Calculated properties

| Formula | System | Method | Remark | ⁶⁷Zn quadrupolar coupling constant C_Q [MHz] |
|---|---|---|---|---|
| reduced-density amorphous InGaZnO₄ (ρ = 5.24 g cm⁻³) | Zn atom (bonded to 4 O; 3.35 Å from the defect) at an O vacancy (charge +2; the missing O was bonded to 1 In, 1 Ga and 1 Zn; nearest metals Zn at 2.2 Å, Ga at 3.0 Å, Zn at 3.4 Å, In at 3.4 Å and Zn at 3.4 Å) | HSE06 on r²SCAN geometries | such values missed their lab check; a learned potential made the glass; the structure isn't a minimum in HSE06; includes a lasting rearrangement of the glass | 22.1 |